Simulation summary

Q: What does WC give for cubic LaAlO3 (Pm-3m) (+1.5% uniaxial strain along [110]) (remark: doubtful)?
A: The reciprocal of the direction-averaged inverse hole effective mass is 0.904 m_e.

Task: estimate the PBEsol result for B4NP3 (Pmm2).
Answer: reciprocal of the direction-averaged inverse hole effective mass 0.288 m_e

Q: What does r²SCAN+D3(BJ) give for MgCd2ZnS4 (P3m1)?
A: The reciprocal of the direction-averaged inverse hole effective mass is 0.515 m_e.

Q: What does LDA give for Ag3AsS3 (R3c) (-1.5% uniaxial strain along [0001])?
A: The reciprocal of the direction-averaged inverse hole effective mass is 0.463 m_e.

Q: What does PBEsol give for In2Y3Al3N8 (Pm)?
A: The reciprocal of the direction-averaged inverse hole effective mass is 1.370 m_e.

Task: estimate the r²SCAN result for PbHfO3 (Amm2) (+1.2% biaxial strain in the (100) plane).
Answer: reciprocal of the direction-averaged inverse hole effective mass 0.594 m_e, E_strain 3.390 meV/atom and average in-plane stress (tensile positive) 3.311 GPa

Task: estimate the PBEsol result for ThGeO4 (I41/a) (+0.75% biaxial strain in the (001) plane).
Answer: reciprocal of the direction-averaged inverse hole effective mass 1.671 m_e, E_strain 1.349 meV/atom and average in-plane stress (tensile positive) 2.265 GPa

Q: What does r²SCAN give for Li4Ti2PbSiO10 (P-4m2)?
A: The reciprocal of the direction-averaged inverse hole effective mass is 1.649 m_e.

Task: estimate the r²SCAN result for NiCO3 (R-3c) (remark: doubtful).
Answer: reciprocal of the direction-averaged inverse hole effective mass 3.473 m_e

Task: estimate the WC result for CsRbH2 (P4/mmm).
Answer: reciprocal of the direction-averaged inverse hole effective mass 0.706 m_e

Q: What does PBE give for a free-standing 2D crystal of TlI?
A: The reciprocal of the direction-averaged inverse hole effective mass is 0.344 m_e.

Q: What does PBE+D3(BJ) give for CuBiBr2I2 (P2/m) (at 6 GPa) (remark: doubtful)?
A: The reciprocal of the direction-averaged inverse hole effective mass is 0.738 m_e.

Task: estimate the WC result for GeSi4C5 (R3m).
Answer: reciprocal of the direction-averaged inverse hole effective mass 0.587 m_e

Q: What does PBE give for YGaO3 (R-3c)?
A: The reciprocal of the direction-averaged inverse hole effective mass is 1.201 m_e.

Q: What does GFN1-xTB (tight binding) give for 21R-SiC (R3m) (+1.6% biaxial strain in the (0001) plane, other dimensions held)?
A: The reciprocal of the direction-averaged inverse hole effective mass is 0.745 m_e.
As measured, unstrained SiC (α, hexagonal, P63mc) has a hole mass of 1 m_e.

Task: estimate the PBEsol result for Al2O3 (Pna21) (remark: doubtful).
Answer: reciprocal of the direction-averaged inverse hole effective mass 4.639 m_e

Task: estimate the PBE result for LaScS3 (Pnma) (-2.25% biaxial strain in the (010) plane, other dimensions held).
Answer: reciprocal of the direction-averaged inverse hole effective mass 0.454 m_e

Task: estimate the PBE+D3(BJ) result for ScSbSe2Te (R3m) (+0.75% uniaxial strain along [1-100]).
Answer: reciprocal of the direction-averaged inverse hole effective mass 0.503 m_e, E_strain 0.292 meV/atom and uniaxial stress (+ tensile, − compressive) 0.499 GPa

Task: estimate the PBE result for VAl3O6 (R3) (remark: doubtful: the gap is so narrow that the bands may be inverted).
Answer: reciprocal of the direction-averaged inverse hole effective mass 5.016 m_e

Q: What does revPBE give for rorisite (CaFCl) (P4/nmm) (+3.6% biaxial strain in the (100) plane) (remark: doubtful)?
A: The reciprocal of the direction-averaged inverse hole effective mass is 6.245 m_e.

Task: estimate the PBEsol+D3 result for InGaAlAs3 (Cm) (+1% uniaxial strain along [001]).
Answer: reciprocal of the direction-averaged inverse hole effective mass 0.106 m_e

Task: estimate the LAK result for ScB2N3 (Fmm2).
Answer: reciprocal of the direction-averaged inverse hole effective mass 1.185 m_e

Task: estimate the PBEsol result for HfSi2GeO8 (P-1).
Answer: reciprocal of the direction-averaged inverse hole effective mass 1.550 m_e, G_VRH 145.8 GPa, VRH Young's modulus 367.5 GPa, ν_VRH 0.260 and polycrystalline longitudinal elastic wave velocity vl 8.323 km/s

Task: estimate the PBE result for InGa2N3 (I-4m2) (-2% uniaxial strain along [001]).
Answer: reciprocal of the direction-averaged inverse hole effective mass 0.184 m_e, E_strain 2.164 meV/atom and uniaxial stress (+ tensile, − compressive) -2.397 GPa

Q: What does PBE+D3(BJ) give for Sr2OS (R-3m)?
A: The reciprocal of the direction-averaged inverse hole effective mass is 0.619 m_e.

Task: estimate the r²SCAN result for NaZnBO3 (C2/c).
Answer: reciprocal of the direction-averaged inverse hole effective mass 1.393 m_e

Q: What does rev-vdW-DF2 give for WMo3S4Se4 (Pm) (-1% biaxial strain in the (001) plane)?
A: The reciprocal of the direction-averaged inverse hole effective mass is 1.013 m_e, the E_strain is 3.213 meV/atom and the average in-plane stress (tensile positive) is -2.545 GPa.

Q: What does PBE+D3(BJ) give for HfSnF8 (P2) (remark: doubtful)?
A: The reciprocal of the direction-averaged inverse hole effective mass is 5.223 m_e.

Q: What does PBE give for La2YLuO6 (P3m1) (remark: doubtful)?
A: The reciprocal of the direction-averaged inverse hole effective mass is 4.180 m_e.

Q: What does LAK give for a sheet of ScGe2SbS5?
A: The reciprocal of the direction-averaged inverse hole effective mass is 0.537 m_e.

Q: What does AM05 give for cubic PbZrO3 (Pm-3m) (remark: doubtful)?
A: The reciprocal of the direction-averaged inverse hole effective mass is 1.573 m_e.

Q: What does rev-vdW-DF2 give for MoSeS (P-3m1) (+1.6% biaxial strain in the (0001) plane)?
A: The reciprocal of the direction-averaged inverse hole effective mass is 0.796 m_e, the E_strain is 6.847 meV/atom and the average in-plane stress (tensile positive) is 3.661 GPa.